Calculated properties

| Crystal | Symmetry | System | Functional | Remark | Result |
|---|---|---|---|---|---|
| (0001) face of beta-Si₃N₄ bearing 6.0 NH₂ and 6.0 NH species per square nanometre | - | adsorbed product of the step N-SiH2Cl* + H → N-SiHCl* + H2 (earlier: SiH2Cl2 binds at N-H and loses Cl as HCl), surface coverage 0.67 nm⁻² | r2SCAN on r2SCAN+rVV10 geometries | the product may have lower forms | vacuum-level shift upon adsorption (vs. the adsorbate-free surface) 0.56 eV |
| HfF4(100) | - | reaction HfBr4* → Hf vacancy + HfBr4(g) at a top Hf atom (originally bonded to 6 F), 1.52 nm² cell | RPBE//r2SCAN+rVV10 | not checked against measurements; a state may be metastable | E_des(etch product) -0.35 eV |
| BO adsorbed on the Al-terminated (110) surface of γ-TiAl | - | - | rev-vdW-DF2 | - | Bader net charge Q_ads -1.74 e; adsorbate-induced work function change, one adsorbate per 1.37 nm² 0.16 eV; wavenumber of the stiffest harmonic adsorbate mode 1299 cm^-1 |
| H ingress at the Si-terminated (011) face of PtSi | - | axes b < a < c, 1.3 H atoms/nm², from its most stable site up to 2.37 Å deep to that 2.37 to 4.73 Å deep | r2SCAN+rVV10 on rescaled rev-vdW-DF2 geometries | not checked against measurements; a host atom moved far off its site; a lower route may have been missed | energy barrier for the entire pathway, neglecting zero-point vibrational energy 0.91 eV |
| SrNi2As2 | I4/mmm | r2SCAN structure | r2SCAN+SOC + Boltzmann transport with a constant mean free path | the same calculation in r2SCAN missed its lab check; so anisotropic that a polycrystal's value can lie far from the mean | weak-field ordinary Hall coefficient at 295 K with the magnetic field along the a axis 0.223 ×10⁻¹⁰ m³/C; normal Hall coefficient at 295 K in a weak magnetic field parallel to c (negative for n-type conduction) -0.221 ×10⁻¹⁰ m³/C; direction-averaged ordinary low-field Hall coefficient RH at 295 K (negative for electrons) 0.075 ×10⁻¹⁰ m³/C |
| isolated neutral Co–Pb atom pair | - | lowest state found, head-on (180° c.m. scattering), c.m. energies | scalar-relativistic LDA | not checked against measurements; lacks spin-orbit coupling, which matters here | apsis of the collision at 1 eV 1.811 Å; apsis of the collision at 3 eV 1.741 Å; apsis of the collision at 10 eV 1.593 Å; apsis of the collision at 30 eV 1.392 Å; apsis of the collision at 100 eV 1.137 Å |
| TaN | P-6m2 | interstitial H, most stable site, H next to 3 Ta and 6 N, H taken from H2 gas | PBEsol on rescaled r2SCAN geometries | not checked against measurements | dissolution energy neglecting zero-point vibrations 0.83 eV; energy of dissolution (r2SCAN ZPVE included) 1.01 eV |
| NH₃ adsorbed at a fluorinated α-Al₂O₃(1-102) surface carrying 8.2 singly coordinated and 8.2 bridging F atoms per nm² | - | adsorbed as the whole molecule, 0.82 per square nanometre | r2SCAN+rVV10 | the surface is metastable, as it has a lower form; a bond of the surface opens | shortest adsorbate–surface N–Al distance 1.97 Å; minimum H-bond length, adsorbate N-H···F (H···acceptor distance) 1.88 Å; largest change in nitrogen-hydrogen bond length on adsorption 0.013 Å |
| diamond (C) | - | point defect Cu_C, charge -1, spin 1, about C2v symmetry, nucleus: C with 4 C at 1.50 to 1.56 Å, 2.61 Å from the atom with the most spin, mean of 4 alike | HSE06 | - | ¹³C Fermi contact term a -7.65 MHz; dipolar ¹³C hyperfine coupling constant T (A∥ = a_iso + 2T) 0.68 MHz; Voronoi spin population of the atom -0.001 electrons; Ns↑ − Ns↓ in the atom's PAW sphere -0.002 electrons; spin-up minus spin-down p occupation in the atom's PAW sphere -0.008 electrons |
| formation of WH(O)(BH₂O)Cl₂ from WO₂Cl₂ and BH₃ via gas-phase addition | - | - | transition-state theory with Eckart tunneling on r2SCAN-D4//ωB97X-D3(BJ) | not checked against measurements; in ωB97M-V at 300 °C it's limited by collisions, so only an upper bound; overstated, as the saddle lies below the reactants; may be far slower at low pressure | decadic logarithm of the reaction rate constant in cm³ per molecule per second at 100 °C in the high-pressure limit -9.2; decadic logarithm of the reaction rate constant in cm³ per molecule per second at 200 °C in the high-pressure limit -9.2; decadic logarithm of the reaction rate constant in cm³ per molecule per second at 300 °C in the high-pressure limit -9.1; decadic logarithm of the reaction rate constant in cm³ per molecule per second at 400 °C in the high-pressure limit -9.1 |
| a-HfO₂ slab with 6.7 surface OH per nm² | - | reaction [C5H7O2]* + Hf(NMe2)4 → NMe2* + [C5H7O2]Hf(NMe2)3* (Hf(NMe2)4 = tetrakis(dimethylamido)hafnium) at a full inhibitor layer of acetylacetone (enol) (bound by Hacac + OH* → C5H7O2* + H2O; 3.3 per nm²), less one molecule per cell,, 1.19 nm² of surface per supercell | HSE06-D3(BJ)//r2SCAN+rVV10 | not checked against measurements; one patch of a glass that a learned potential made; other bonds change too | ΔE_rxn (separated reactants → adsorbed products) -0.20 eV |
| O vacancy near the interface of HfO₂/SiO₂ on the (001) surface of Si | - | bottom Si(001)/a-SiO₂ interface #4, 1.3 Å into the a-SiO₂, site bonded to 2 Si | HSE06 | one site in one model; one charge is only metastable; this method missed its lab check | (+2/0) charge transition level above the Si VBM -0.40 eV; (+2/0) charge transition level below the CBM of Si 1.53 eV; (+2/0) charge transition level above the VBM of amorphous HfO₂ 2.82 eV; energy from the +2/0 transition level up to the amorphous HfO₂ CBM 2.74 eV; (+2/0) charge transition level above the VBM of amorphous SiO₂ 3.39 eV; energy from the +2/0 transition level up to the amorphous SiO₂ CBM 4.08 eV |
| amorphous InGaZnO_x (In/Ga/Zn molar ratio 1/3/2) | - | O atom (neighbours Ga at 1.85 Å (which has 4 O), Ga at 1.87 Å (4 O), Zn at 2.02 Å (4 O)), defect-free melt-quenched model 1, after rearrangement to a lower-energy configuration, 1 eV broadening, energies calibrated against the measured peak of ZnO | r2SCAN with a full core hole | not checked against measurements; a learned potential made the glass | maximum cross-section σ_max of the 1st of 2 O K-edge absorption peaks 1.50 Mb; cross section at the 2nd of 2 maxima in the O K-edge NEXAFS 0.41 Mb |
| phosphosilicate glass (PSG) with P:Si = 1:8 (Si₃₂P₄O₇₄ model) | - | reaction P=O + HF → P(F)-OH of one molecule with one P=O bond, at one 1.46 Å bond chosen for a low-energy saddle point, where the P under attack has 4 O neighbours and the O of the double bond has 1 P | PBE0-D3(BJ) on r2SCAN+rVV10 geometries | not checked against measurements; the glass is a bond-switching model | pre-reaction complex (PRC) formation energy from the free gas molecule and the empty glass host -0.48 eV |
| an isolated pair of neutral Sc and Pb atoms | - | lowest electronic state found, relative to the separate atoms | scalar-relativistic PBE0 | not checked against measurements; lacks spin-orbit coupling, which matters here | interaction potential at an internuclear distance of 1 Å 191.3 eV; interaction potential at an internuclear distance of 1.1 Å 128.5 eV; interaction potential at an internuclear distance of 1.2 Å 87.53 eV; interaction potential at an internuclear distance of 1.3 Å 59.77 eV; interaction potential at an internuclear distance of 1.4 Å 40.87 eV; interaction potential at an internuclear distance of 1.5 Å 27.71 eV |
| individual Rh atom on a free-standing 1H-MoTe₂ membrane with a single-atom Mo vacancy | - | - | RPBE on r2SCAN+rVV10 geometries | not checked against measurements; leaving the opening costs more | trans-sheet penetration energy barrier measured from the deepest adsorption or binding site 3.87 eV |